Calculated properties

Compound	Space group	System	Method	Empty surface states below conduction bottom [eV]	Tensile surface stress averaged over directions [N/m]
(010) SnB₅O₇F₃ surface	Cmc2₁	2 F termination above F	DFT-r2SCAN	1.01	0.0
(010) ZnCaSrAs₂ surface	Cmc2₁	Sr termination above As	r2SCAN+rVV10	0.18	0.4